DFT results

## cobalt zirconium silicide Co2ZrSi2 (I4/mmm, #139), Al(Co), 1 of 10 replaced
r2SCAN+rVV10 results
DOS within ~0.4 eV of E_F: 0.499 states/eV per atom

## Ru3Pt intermetallic (P6_3/mmc, #194)
DFT-HSE06 results
DOS within ~0.4 eV of E_F: 0.819 states/eV per atom

## NbV2 intermetallic (P6_3/mmc, #194), Ti(V) (6-fold site), 1 of 24 replaced
DFT-PBEsol results
DOS within ~0.4 eV of E_F: 1.050 states/eV per atom

## La2CoGe2 (C2/m)
DFT-HSE06 results
DOS within ~0.4 eV of E_F: 0.488 states/eV per atom

## hafnium nickel silicide Hf3Ni4Si4 (Immm, #71)
DFT-HSE06 results
DOS within ~0.4 eV of E_F: 0.246 states/eV per atom

## Al6Ni6Pt2RuCo (Imm2, #44)
SOGGA results
DOS within ~0.4 eV of E_F: 0.653 states/eV per atom
alloy formation enthalpy from the Amm2 parent compounds CoPtNi3Al3 and RuPtNi3Al3: 1.223 meV per atom

## Ti6PdIn intermetallic (Pm-3, #200)
DFT-PBEsol results
DOS within ~0.4 eV of E_F: 1.275 states/eV per atom

## SrAgAl6 intermetallic (P4/mmm, #123)
DFT-HSE06 results
DOS within ~0.4 eV of E_F: 0.238 states/eV per atom

## Mo3Ru intermetallic (Pm-3n, #223), Co(Ru), Co doping level: 25%
DFT-PBEsol results
DOS within ~0.4 eV of E_F: 1.104 states/eV per atom
spin polarisation in the vicinity of the Fermi level: -1.01 %
net magnetic moment of the simulation cell (spin only): 0.508 μ_B
largest on-site spin moment: 0.335 μ_B

## lutetium cobalt boride LuCo3B2 (P6/mmm, #191)
r2SCAN+SOC results
DOS within ~0.4 eV of E_F: 0.562 states/eV per atom

## yttrium copper manganese telluride YCuMnTe3 (Cmcm, #63), Ga(Mn), 1 of 6 replaced
rVV10 results
DOS within ~0.4 eV of E_F: 0.301 states/eV per atom
spin polarisation in the vicinity of the Fermi level: 19.89 %
net magnetic moment of the simulation cell (spin only): 23.57 μ_B
largest on-site spin moment: 4.093 μ_B

## MoRhPt intermetallic (I4mm, #107), Rh(Pt)[0], 27-atom simulation cell
DFT-r2SCAN results
DOS within ~0.4 eV of E_F: 0.741 states/eV per atom

## HfTaAl4 intermetallic (F-43m, #216), Sc(Hf), 1 of 4 replaced
MS0 results
DOS within ~0.4 eV of E_F: 0.400 states/eV per atom

## gold tin antimonide AuSn4Sb3 (Pmn2_1, #31)
HSEsol results
DOS within ~0.4 eV of E_F: 0.099 states/eV per atom

## D022 Al3V
vdW-DF3-opt2 results
DOS within ~0.4 eV of E_F: 0.292 states/eV per atom

## titanium vanadium silicide Ti2VSi2 (P4/mbm, #127)
DFT (LDA) results
DOS within ~0.4 eV of E_F: 0.650 states/eV per atom